Simulation summary

crystal & case & theory & remark & ΔG⦵ at 25 °C [kJ/mol] \\
\hline
aqueous conversion of [Ba(NH3)(H2O)8]²⁺ (capped square antiprismatic, singlet) to [Ba(NH3)(H2O)7]²⁺ (dodecahedral, singlet) & balanced with H2O(l) & ωB97M-V/SMD//B3LYP-D4 with 12 explicit outer waters and a learned potential's vibrations & not checked against measurements; unsure by about 10 kJ/mol & 17.0 \\
the aqueous conversion of [Cu(C2H3O2)3(H2O)2]⁻ (square pyramidal, doublet, ligand bound by 3 carboxyl O) to [Cu(C2H3O2)3]⁻ (square planar, doublet, ligand bound by 4 carboxyl O) & balanced by liquid water; ligand, in any protonation state: acetate & PBE0-D3(BJ)/SMD//B3LYP-D4 with no outer waters & not checked against measurements & -0.7 \\
aqueous conversion of [Pt(SO4)2(H2O)2]²⁻ (square planar, singlet, ligand bound by 2 sulfuryl O) to [Pt(SO4)2]²⁻ (square planar, singlet, ligand bound by 4 sulfuryl O) & balanced by liquid water; ligand, in any protonation state: sulfate & ωB97M-V/SMD//B3LYP-D4 with no outer waters & not checked against measurements & 8.8 \\
aqueous conversion of [Sn(NO3)(OH)(H2O)] (roughly pyramidal, with the ion at the apex, singlet, ligand bound by 2 O) to [Sn(NO3)(OH)(H2O)3] (square pyramidal, singlet, ligand bound by 1 O) & balanced by liquid water; ligand, in any protonation state: nitrate & ωB97M-V/SMD//B3LYP-D4 with no outer waters & not checked against measurements & 21.2 \\